DFT results

Σ3 (110) twist boundary in molybdenum with interstitial oxygen at position 1 and interstitial sulfur at position 3 by PET-MAD (a learned potential) → segregation energy per defect -1.52 eV, GB excess volume 0.893 angstrom
H2(H3SiO)Si-OH by B3LYP-D4 (Psi4) → Si–O bond strength 5.384 eV, reaction energy ΔEr with CF• -1.973 eV